Simulation summary

Task: estimate the r²SCAN ΔSCF result for the Ni-C pair (Niᵢ–C_Si) in diamond cubic Si in No. 227 (charge 0, atom: Ni with 7 Si at 2.26 to 2.92 Å, part of the defect) (remark: such values missed their lab check, which had only other elements; one k-point can split like atoms by about 0.3 eV).
Answer: Ni 2p XPS chemical shift vs. interstitial Ni (q = 0) 0.14 eV, initial-state component of the Ni 2p XPS chemical shift, referenced to the nickel interstitial in the 0 charge state 0.20 eV and final-state component of the Ni 2p CLS (vs. Ni_i with q = 0) -0.06 eV